Simulation summary

Within r2SCAN, a Ga atom (bonded to 5 O; 3.99 Å from the defect) at an O vacancy holding one H (charge -1; as H on metal; the missing O was bonded to 3 In and 1 Zn; nearest metals Zn at 1.7 Å, In at 2.0 Å, In at 2.3 Å, In at 2.3 Å and Zn at 3.0 Å) in InGaZnO4 in the amorphous state (remark: such values missed their lab check; a learned potential made the glass; it may ionize in a larger cell; metals trap two of the electrons, and in HSE06 such forms are almost never as stable as charge +1) is found to have a gallium-71 quadrupolar coupling C_Q of 11.3 MHz and an electric-field-gradient (EFG) asymmetry η of 0.82.